Calculated properties

We ran LAK on Mg2Ni3Si (space group R-3m) (r2SCAN structure) and found that its Fermi velocity averaged over the Fermi surface is 4.82 ×10⁵ m/s.

When Rh3Pb2Se2 (space group R-3m) (r2SCAN structure) is calculated with hybrid DFT (HSE06), the Fermi velocity averaged over the Fermi surface is 4.74 ×10⁵ m/s.

We ran DFT (PBEsol) on cubic ZrRu₃C (space group No. 221) (after r2SCAN structural relaxation) and found that its Fermi velocity averaged over the Fermi surface is 5.72 ×10⁵ m/s.

When V3S (space group I-42m) (r2SCAN structure) is calculated with LAK, the Fermi velocity averaged over the Fermi surface is 1.76 ×10⁵ m/s.